Simulation summary

[r2SCAN+rVV10] single Nb atom on suspended h-BN monolayer containing one Stone-Wales (5-7-7-5) defect, deposited from above, final relaxed position (remark: the atom heals the defect): electrons lost by Nb according to Bader charge analysis = 0.69 e, atomic moment of niobium by Hirshfeld analysis = 2.66 μB, total magnetisation = 3 μB, distance of closest approach between Nb and N atoms = 2.22 Å, distance of closest approach between Nb and B atoms = 2.27 Å